First-principles data

## Cr<sub>2</sub>WMoN<sub>4</sub> (P3m1, #156), (0001) biaxial strain, ε<sub>∥</sub> = -3%, ε<sub>⊥</sub> = 0
PBE results
mean nearest-neighbour (NN) spacing: 2.052 angstrom
min. W–1NN distance: 2.096 angstrom
longest W–neighbour distance in the first coordination sphere: 2.098 angstrom